r2SCAN meta-GGA gives BaZnO$_2$ (barium zincate) [P3$_1$21, #152] an effective hole mass m$_h$* along the direction of largest mass of 4.41 mₑ, a splitting between the top two valence bands at the VBM of 0.08 eV, a minimum interband spacing to the next-higher band over near-edge electron states of 1.45 eV, a closest approach in energy of the top valence band to the next lower band around the VBM of 0.00 eV, an energy separation between the CBM and the opposite-spin conduction band edge of 0.00 eV and an energy separation between the VBM and the opposite-spin valence band edge of 0.00 eV.

r2SCAN meta-GGA predicts that Ta$_2$MgPb$_3$O$_9$ [P3m1, #156] has a density of 9.60 g/cm3 and an E$_{coh}$ per atom of 5.84 eV atom⁻¹. In experiments on Ta2MgPb3O9 (cubic perovskite, Pm-3m), the density is 9.65 g/cm³ (single crystal).

PBEsol, harmonic predicts that SrSmCoO₄ [I4mm] has a maximum phonon frequency (PBEsol) of 698 cm⁻¹, a PBEsol minimum phonon frequency ω$_{min}$ (negative if imaginary, otherwise set to 0) of 0 cm⁻¹ and a lowest Γ-point optical phonon frequency (PBEsol, negative if imaginary) of 107 cm⁻¹.

r2SCAN meta-GGA gives ZrOS [P213] an ε$_∞$ (r2SCAN) of 7.05.

r2SCAN meta-GGA gives Li$_2$TiO$_3$ (lithium metatitanate) [Imm2, #44] (temperature: 300) a max. principal κ$_L$ (300 K, BTE, r2SCAN) of 13.50 W/m-K, a mean κ$_{lat}$ at 300 K with no phonon–isotope scattering (r2SCAN phonon BTE) of 9.79 W/m-K, a fractional four-phonon contribution to the inverse lifetime of heat-carrying phonons at 300 K from Boltzmann transport theory at the r2SCAN level of 13 % and a MFP below which phonons contribute 50% of κ$_{lat}$ at 300 K (r²SCAN, BTE) of 19.5 nm.

r2SCAN meta-GGA gives VBeLiO$_4$ [Cmcm, #63] (temperature: 300) a max. principal κ$_L$ (300 K, BTE, r2SCAN) of 15.05 W/m-K, a mean κ$_{lat}$ at 300 K with no phonon–isotope scattering (r2SCAN phonon BTE) of 7.26 W/m-K, a fractional four-phonon contribution to the inverse lifetime of heat-carrying phonons at 300 K from Boltzmann transport theory at the r2SCAN level of 17 %, a MFP below which phonons contribute 50% of κ$_{lat}$ at 300 K (r²SCAN, BTE) of 17.6 nm, a BTE-calculated LTC along the a axis at 300 K using r2SCAN of 3.05 W/m-K and a lattice thermal conductivity along the b axis at 300 K (BTE, r2SCAN) of 3.62 W/m-K.

HSE06 hybrid DFT predicts that Ca3Zr2Ta2O12 [R3] has an E$_{form}$ of -3.27 eV atom⁻¹.

r2SCAN+rVV10 gives B2 PdBe [Pm-3m] a hyperbolic bandwidth of 0.00 eV, a metric chroma (C*) of 9, a CIELAB lightness of 78, an a* (CIE 1976 L*a*b*) of 4, a b* of 8 and a plasma energy (minimum over polarisation directions) of 7.31 eV.

DFT (PBE) predicts that AlV$_2$B$_2$ [P-6m2, #187] has a volume per atom of 10.8 A^3/atom.

r2SCAN, of the electrons alone, at long wavelengths gives PtK$_2$Se$_2$ [Immm, #71] a refractive index (RI) of 2.346 and a Δn of 0.956.

r2SCAN meta-GGA gives Al$_2$DyLa$_5$ [Amm2, #38] (remark: 4f moments left out; the magnetic order is undecided) a magnetic moment per atom of 0.06 μB per atom.

PBEsol, with HSE06's band energies predicts that AlSb (aluminum antimonide) [F-43m, #216] (carriers: holes) has a full-matrix-element hole mobility along the axis where it is largest of 520 cm²/Vs, a μ(m*$_{DOS}$/m$_0$)^(3/2) for holes of 250 cm²/Vs, a hole transport relaxation time τ$_h$ of 120 fs, a magnitude of the Seebeck coefficient at a hole concentration of 10¹⁸ cm⁻³ in that model of 370 μV/K, a percentage of p-type resistivity from acoustic phonons of 30 % and a m*$_{DOS}$,h (HSE06 bands) of 0.61 mₑ.

r2SCAN meta-GGA predicts that AgTe$_2$ [C2, #5] has a density of 5.82 g/cm3, a ΔE vs. competing phases of 92 meV atom⁻¹ and an E$_{coh}$ per atom of 2.43 eV atom⁻¹.

r2SCAN meta-GGA gives Rh$_6$NiHf [P4/mmm, #123] a density of 12.58 g/cm3, an E$_{coh}$ per atom of 5.80 eV atom⁻¹ and a D(E$_F$) of 1.039 per eV per atom.

r2SCAN, from the optical spectrum predicts that NaPt3AlGe [Imm2] has a ħω_p (Drude) of 3.16 eV.

r2SCAN meta-GGA gives Zr5Co3Ni [I4mm] (remark: the magnetic order is undecided) a largest site-resolved magnetic moment of 1.53 μ_B, a magnetic polarization J of 0.20 T, a spin polarization ratio at the Fermi energy (absolute value) of 33 % and an energy gain of the FM state over the most stable alternative spin configuration of 0.0 meV per magnetic atom.